Crystal & Symmetry & Case & Functional & Electronic DOS in a window of about ±0.2 eV centered on the Fermi energy [states/eV per atom] \\
\hline
Sn$_{5}$C$_{3}$ (tin carbide) & Cm, #8 & - & r2SCAN meta-GGA & 0.228 \\
HfTa$_{2}$C$_{3}$ (hafnium tantalum carbide) & P-3m1, #164 & uniaxially strained by -1.5% along [1-100], zero transverse strain & DFT-LDA & 0.277 \\